We ran r²SCAN on an O atom (bonded to 2 Ga and 1 Zn; 2.92 Å from the defect) at an O vacancy (charge 0; the missing O was bonded to 1 In and 2 Ga; nearest metals Ga at 1.3 Å, Ga at 1.7 Å, In at 2.5 Å, Ga at 3.1 Å and Ga at 3.4 Å) in amorphous InGaZnO_x (In/Ga/Zn molar ratio 1/4/1) (remark: such values missed their lab check; a learned potential made the glass; the sign means little, as η is near 1) and found that its electric quadrupole coupling constant C_Q of the O-17 nucleus is 4.52 MHz and its quadrupolar asymmetry is 0.99. When CCHCC(C)O* dissociation into CCHC* and CCO* on Ir(211) is calculated with r2SCAN+rVV10//rev-vdW-DF2 (remark: the same calculation in rev-vdW-DF2 missed its lab check), the energy barrier for the surface reaction from the adsorbed initial state is 0.98 eV. When the gas-phase bond fission of TiF(OH)₂ yielding Ti(OH)₂ + F is calculated with ωB97M-V//ωB97X-D3(BJ) (remark: not checked against measurements), the bond strength (BDE, 0 K) is 6.34 eV. We ran r²SCAN on interstitial N at the coincidence interface of B20 CoSi(001) with N-terminated TiN(111) (one solute atom per 1.15 nm², matched at 6:15 surface cells, rotated by 0°, TiN strained by 1.5% and -2.4%) (remark: this method missed its lab check; an idealized interface, with no sites tried inside the TiN; may not be fully relaxed; the host has moments that may be an artifact; the interface was relaxed in a higher electronic state) and found that its Rice-Wang ΔW_sep per solute, solute retained on the cleaved CoSi surface (< 0 embrittling) is 0.02 eV and its ΔW_sep/A, solute on the CoSi fracture surface is 0.00 J m-2. When the initial uptake of HfCl4 after the inhibitor pentanenitrile (100 Pa; a full layer wherever it stays) on bare Ru(0001) versus amorphous HfO2 with 6.7 OH per nm² (precursor at 10 Pa) is calculated with transition-state theory on rev-vdW-DF2//r2SCAN+rVV10 (no better than guessing on published processes) (remark: this method missed its lab check on sticking probabilities; first steps on ideal surfaces, not a film's selectivity; one patch of a glass that a learned potential made; this approach missed its lab check on selectivity; uptake on HfO2 may be too high; uptake on Ru(0001) may be too high), the log10 uptake rate on Ru(0001) minus log10 uptake rate on HfO₂ at 150 °C is 0.0 and the log10 uptake rate on Ru(0001) minus log10 uptake rate on HfO₂ at 250 °C is 0.0. We ran HSE on phosphorus substituting for tellurium (PTe) in tellurantimony (Sb₂Te₃) (on the 6c site with 3 Sb neighbours at a mean 3.00 Å, with the pure elements as reservoirs) (remark: an unsure finite-size correction; not checked against measurements) and found that its defect formation energy at mid-gap is 0.60 eV, its lowest-formation-energy charge state at midgap is -1 e and its formation energy (charge -1, Fermi level at VBM) is 0.82 eV. When gaseous YOF⁻ (doublet, anion of: fluorooxoyttrium) is calculated with ωB97X-D3(BJ), the Hirshfeld charge of the yttrium atom is 0.16 e, the Hirshfeld charge of the oxygen atom is -0.71 e, the Hirshfeld charge of the fluorine atom is -0.45 e, the Hirshfeld spin population on the Y atom is 0.99, the Hirshfeld spin population on the O atom is 0.00 and the Hirshfeld spin population on the F atom is 0.01. We ran RPBE//r2SCAN+rVV10 on the reaction NH3(g) → NH2* + H* (dissociative adsorption; NH2 goes to the Si atom and H to the Ge atom) at neighbouring atoms of two dimers in one row (bare Si and bare Ge) on unpassivated, adsorbate-free Si(001) surface, 2×1 (2.36 nm² cell) (remark: r2SCAN+rVV10 missed its lab check on barriers; a state with two lone dangling bonds may have a lower, spin-polarized form; the adsorbed state is at another site) and found that its barrier height referenced to the adsorbed state is 1.15 eV. When gaseous SnMe(NMe2) (name: (dimethylamido)(methyl)tin) is calculated with binary-encounter-Bethe (BEB) theory on Hartree-Fock orbitals with an ωB97M-V threshold (remark: not checked against measurements), the total electron-impact ionization cross section at 10 eV is 0.755 Å², the total electron-impact ionization cross section at 12 eV is 1.70 Å², the total electron-impact ionization cross section at 15 eV is 3.24 Å², the total electron-impact ionization cross section at 20 eV is 6.66 Å², the total electron-impact ionization cross section at 30 eV is 11.3 Å² and the total electron-impact ionization cross section at 50 eV is 14.7 Å². When the reaction Cl* + H* → HCl(g) (recombinative desorption) at the two atoms of one dimer (Si-Cl and Si-H) on Si(001) 2×1 surface, H-terminated away from the reaction site, with one Sb atom immediately beneath the site (2.36 nm² cell) is calculated with transition-state theory on RPBE//r2SCAN+rVV10 (remark: r2SCAN+rVV10 missed its lab check on barriers), the log10 of k in 1/s for the activated step at a temperature of 400 °C is -0.3, the log10 of k in 1/s for the activated step at a temperature of 600 °C is 2.9, the log10 of k in 1/s for the activated step at a temperature of 800 °C is 5.0 and the log10 of k in 1/s for the activated step at a temperature of 1000 °C is 6.3. When a silicon-on-hafnium antisite (SiHf) in HfSiO₄ (I4₁/amd) (in its lowest form at each charge) is calculated with HSE (remark: it may have changed its form; not checked against measurements), the ΔE_f (q = 0) at a hydrostatic volume change ΔV/V_0 = -1.5% is -257 meV. When an O atom (bonded to C and Ga; one of 6 alike) of gaseous tris(acetylacetonato)gallium (Ga(acac)3) (isolated molecule) is calculated with HSE06 ΔSCF on r2SCAN+rVV10 geometries (remark: its lab check passed, but lacked some of these elements), the O 1s binding energy (referenced to the vacuum level, calibrated to one measured line) is 536.74 eV and the shift in O 1s core ionisation energy relative to oxygen attached to 2 H in H₂O gas is -3.16 eV. We ran rev-vdW-DF2 on Co-for-Mo substitution in a freestanding 2H-phase MoTe₂ monolayer (remark: such values missed their lab check) and found that its double donor level (2+/+) above E_v is -0.48 eV, its double donor level (2+/+) below E_c is 1.59 eV, its (+2/+1) charge transition level relative to the vacuum level is -5.56 eV, its donor level (+/0) above E_v is 0.29 eV, its donor level (+/0) below E_c is 0.81 eV and its (+1/0) charge transition level relative to the vacuum level is -4.79 eV. When one CO molecule in amorphous SiO2 with one OH group to six Si (modelled as Si36O75H6) (at one cell's lowest site, centred 3.17 Å from the nearest atom of the undisturbed glass, closest contact C to O 3.15 Å, at rest) is calculated with r2SCAN+rVV10 (remark: the glass is a bond-switching model), the molecular Bader charge is 0.00 e, the molecular bond length is 1.136 Å, the largest shift in position of a host atom is 0.05 Å and the glass deformation energy E_def is 0.00 eV. When Sn single atom on defective free-standing 1H-MoSe₂ monolayer with one missing Mo atom (where it lands, in a periodic sheet of 80 atoms) is calculated with HSE06+rVV10 on r2SCAN+rVV10 geometries, the energy of the highest occupied state referenced to the atom-side vacuum level is -5.39 eV and the LUMO energy relative to the vacuum level on the atom's side is -4.61 eV. We ran r²SCAN on a Si dangling bond (backed by three Si, a centre of the Pb family) near the interface of Si2N2O on Si(001) (0.8 Å into the Si from interface 1, total charge 0, reaction: Si• + H2 → Si-H + H) (remark: one path at one site in one model; the released atom ends up bonded, not free; an end point may not be fully relaxed; more than one step, with one saddle converged; the path dips below its start; the products have a lower arrangement; only H's modes are counted; the same calculation in HSE06 missed its lab check) and found that its ΔZPE of the forward barrier for H is -0.142 eV, its zero-point correction to the forward migration or reaction barrier for ²H is -0.100 eV, its change in reverse barrier height due to zero-point energy, H case is -0.154 eV, its change in reverse barrier height due to zero-point energy, D case is -0.109 eV, its reaction ZPE change, products minus reactants, with ¹H is 0.012 eV and its zero-point energy contribution to ΔE of reaction, with deuterium is 0.008 eV. When palladium substituting for zinc (PdZn) in wurtzite ZnO (net spin 3 μB at charge +1 and 2 μB at charge 0) is calculated with DD-r2SCAN (remark: from an extrapolated curve; such barriers missed their lab check, and real ones can be far lower), the classical thermal barrier for electron capture from the 1D configuration-coordinate model, starting charge state +1 is 0.31 eV. We ran r2SCAN+rVV10 on a neutral C atom on N's site in clean (112̄0) surface of AlN (1.07 nm² cell) (remark: its k-points omit Γ, so the gap may be too wide) and found that its highest occupied level of the slab (with C in the top atomic layer, relative to vacuum) is -5.79 eV, its lowest unoccupied level of the slab (with C in the top atomic layer, relative to vacuum) is -3.88 eV, its highest occupied level of the slab (with C in the second atomic layer, relative to vacuum) is -5.79 eV and its lowest unoccupied level of the slab (with C in the second atomic layer, relative to vacuum) is -4.85 eV. When gaseous Zn(GeH3)Cl⁻ (doublet, anion of: chloro(germyl)zinc) is calculated with ωB97X-D3(BJ), the Hirshfeld charge of the zinc atom is -0.03 e, the Hirshfeld charge on the germyl ligand is -0.46 e, the Hirshfeld charge of the chlorine atom is -0.51 e, the Hirshfeld spin population on the Zn atom is 0.71, the Hirshfeld spin population on the germyl ligand is 0.22 and the Hirshfeld spin population on the Cl atom is 0.07. We ran HSE06-D3//r2SCAN+rVV10 on SiCl₄ adsorbed on the bare a-HfO₂ surface (a = amorphous) (coverage 0.84 per nm², reacted: split into SiCl2 (on O) and 2 × Cl (on Hf), 2 Si-Cl bonds opened) (remark: not checked against measurements; one small patch, and a learned potential made the glass; other products may be lower) and found that its reactive adsorption energy E_ads vs. gas-phase adsorbate (more negative = stronger binding) is -3.50 eV. When the etch step (*Ge)3GeH + HF(g) + NH3(g) → (*Ge)3GeF + H2(g) + NH3(g) (HF replacing H, with NH3 as the proton's relay) on H-terminated Ge(111) (one H per surface Ge atom) (1.25 nm² cell) is calculated with HSE06-D3(BJ)//r2SCAN+rVV10 with a CCSD(T) cluster correction (remark: r2SCAN+rVV10 missed its lab check on barriers), the E_act (adsorbed reactants → TS) is 1.64 eV, the saddle-point energy relative to the separated-reactant asymptote is 0.93 eV and the E(TS) − E(adsorbed products) is 1.45 eV. When a neutral Al atom interacting with a neutral I atom in vacuum (lowest electronic state found, the interaction energy over the bare nuclei's repulsion) is calculated with scalar-relativistic r2SCAN (remark: not checked against measurements), the ratio of the interatomic potential to the unscreened nuclear Coulomb repulsion at 0.25 Å is 0.186, the ratio of the interatomic potential to the unscreened nuclear Coulomb repulsion at 0.3 Å is 0.149, the ratio of the interatomic potential to the unscreened nuclear Coulomb repulsion at 0.35 Å is 0.120, the ratio of the interatomic potential to the unscreened nuclear Coulomb repulsion at 0.4 Å is 0.0972, the ratio of the interatomic potential to the unscreened nuclear Coulomb repulsion at 0.45 Å is 0.0792 and the ratio of the interatomic potential to the unscreened nuclear Coulomb repulsion at 0.5 Å is 0.0655. When a C atom (in C6H16N, which has no bond to the surface; bonded to 3 H and C; one of 3 alike) of reacted NEt3 (turned into C6H16N (with H from the slab, with no bond to the surface)) on amorphous SiO₂ surface with OH at an areal density of 4.1 nm⁻² (coverage 0.69 per nm²) is calculated with r2SCAN ΔSCF on r2SCAN+rVV10 geometries (remark: not checked against measurements; one small patch, and a learned potential made the glass; the surface is metastable, as it has a lower form; other products may be lower), the core-level C 1s binding-energy shift (relative to C bonded to 3 H and C in gaseous NEt3) is 0.49 eV, the initial-state part of the C 1s shift (relative to C bonded to 3 H and C in gaseous NEt3) is 1.09 eV and the final-state (screening) part of the C 1s shift (relative to C bonded to 3 H and C in gaseous NEt3) is -0.60 eV. We ran ωB97M-V//ωB97X-D3(BJ) on gaseous W(CO)(NH3) (name: ammine(carbonyl)tungsten) (remark: the triplet is spin-contaminated, so the true gap may differ much) and found that its electronic energy of the S = 1 state relative to the S = 2 state is 0.47 eV. When the product complex for the gas-phase silylation reaction RuCl₂(CO)₃ + Si₂H₆ → Ru(SiH₃)Cl(CO)₃ + SiH₃Cl (singlet) is calculated with ωB97M-V//ωB97X-D3(BJ) (remark: not checked against measurements), the ΔH(298 K) relative to separated reactants is -170.1 kJ mol⁻¹. We ran B2GP-PLYP-D3(BJ)//ωB97X-D3(BJ) on the gas-phase DI channel e⁻ + CHBrI₂ → 2e⁻ + CBrI₂⁺ + H (remark: this method's mean absolute error is over its lab check's limit) and found that its thermochemical threshold E_th(0 K) is 11.28 eV. When an O atom (bonded to 1 Si at 1.64 Å and 2 Hf at 2.23 to 2.28 Å; 0.7 Å into the amorphous HfO2 from the SiO2/HfO2 interface nearest the channel's lower face) in a stack of HfO2/SiO2 on Si(001) (model 2) is calculated with PBEsol ΔSCF on HSE06 geometries (remark: atoms' shifts narrowly missed their lab check; one small model of the interface; includes this model's interface dipole), the O 1s photoelectron peak shift in binding energy, zeroed at the mean line within the amorphous SiO₂ film on the channel's upper side is -1.27 eV, the oxygen 1s chemical shift excluding final-state screening, referred to the average photoemission line inside the amorphous SiO₂ on the upper surface of the channel is -0.62 eV and the core-hole screening component of the oxygen 1s XPS shift from the mean peak position inside the amorphous SiO₂ covering the channel's top face is -0.65 eV. We ran r2SCAN+rVV10 on wurtzite GaN with 8.33% Sr and 8.33% Ge on the cation sublattice (stress-free, one quasi-random Ga40Sr4Ge4N48 cell) and found that its mean Born effective charge of nitrogen at right angles to the c axis is -2.67 e and its mean Born dynamical charge of N along [0001] or [001] (c axis) is -2.80 e. When the Mg_Cu-B_i pair in Cu (Fm3̄m) (108-site supercell) is calculated with RPBE on rescaled r2SCAN geometries (remark: not checked against measurements; the lone B has another site of nearly the same energy), the E_b of the most stable configuration found (E_b > 0 for attraction) is 0.164 eV. We ran r2SCAN ΔSCF on r2SCAN+rVV10 geometries on an O atom (in OH; bonded to H, and to Si of the surface; donating an H bond to O) of reacted H2O2 (split into 2 × OH (on Si)) on F–Si(100)(2×1) with one Si–F bond per dimer atom (coverage 0.85 per nm²) (remark: other products may be lower) and found that its O 1s core-electron binding energy (CEBE) from the adsorbate-free substrate's vacuum level on a scale anchored to one measured line is 537.84 eV. When a Ga atom (bonded to 4 O; 3.41 Å from the defect) at an O vacancy (charge +2; the missing O was bonded to 1 In, 1 Ga and 1 Zn; nearest metals In at 2.4 Å, Zn at 2.5 Å, Ga at 3.0 Å, Ga at 3.4 Å and Zn at 3.8 Å) in amorphous InGaZnO4 of low density (4.75 g/cm³) is calculated with r²SCAN (remark: not checked against measurements; a learned potential made the glass; includes a lasting rearrangement of the glass; without the cell's charged background, about 0.2 eV higher per unit of positive charge; with the core hole its sign may differ), the initial-state ΔBE(Ga 1s) vs. the Ga mean in the defect-free film is 0.42 eV and the initial-state Ga 1s core-level binding energy shift relative to the same atom in the defect-free structure is 0.32 eV. We ran rev-vdW-DF2 on an ordered monolayer of the thiol C8H18S (R-SH → RS* + H*, R = octyl, H* on a surface anion) on clean (111) facet of Cu₂O (3.23 molecules per nm², 1 per cell) (remark: not checked against measurements; a non-stoichiometric surface may be more stable; includes a rearrangement of the surface) and found that its SAM formation energy per molecule vs the unfunctionalized surface and gas-phase precursor (negative if exothermic) is -2.28 eV and its grafting energy per unit area from the vapour onto the ungrafted surface (negative = favourable) is -7.4 eV/nm².